Simulation summary

PBE+D3(BJ) gives ordered CdTe0.25Se0.75 (space group P-43m) a theoretical band gap of 0.5 eV.